Simulation summary

formula & space group & system & functional & surface energy [J/m^2] \\
\hline
AlCu (11-20) surface & #187 & 9.8 Å slab & PET-MAD-S 1.6 (machine-learned potential) & 1.3 \\